Calculated properties

Sc_{Al}–Ti_{Al} in wurtzite aluminum nitride (charge 0, spin 1/2, about Cs symmetry, nucleus: Al with 4 N at 1.85 to 1.90 Å, 3.19 Å from the atom with the most spin, mean of 2 alike) was studied in DD-PBE0 on HSE06 geometries (remark: the isotropic part lacks core polarization), where its ²⁷Al Fermi contact coupling A_iso equals 3.26 MHz and its ²⁷Al dipolar hyperfine coupling b (A_∥ = a_iso + 2b) equals 0.67 MHz.
Ca on Al's site next to F on O's site in α-Al2O3 (R-3c) (charge +2, spin 1, about C1 symmetry, nucleus: Al with 6 O at 1.80 to 2.13 Å, 6.47 Å from the atom with the most spin) was studied in r2SCAN on HSE06 geometries (remark: the isotropic part lacks core polarization), where its ²⁷Al Fermi contact coupling A_iso equals -9.43 MHz and its ²⁷Al dipolar hyperfine coupling b (A_∥ = a_iso + 2b) equals 0.18 MHz.